Computed values

formula  space group  theory  result
AuGaY  No. 12  DFT (r2SCAN)  average Bader volume of Y 15.6 Å^3; average Bader volume of Au 27.0 Å^3; average Bader volume of Ga 19.3 Å^3
Rh$_{6}$VZn$_{5}$  No. 65  DFT (r2SCAN)  formation enthalpy -0.5 eV/atom